{"formula": "Ca2AlTaO6 (calcium aluminum tantalum oxide)", "sg": "Fm-3m, #225", "xc": "DD-r2SCANH", "calculated band gap [eV]": 6.10}
{"formula": "Ni3ZnAl2 intermetallic", "sg": "P4/mmm, #123", "xc": "HSE12", "calculated band gap [eV]": 0.00}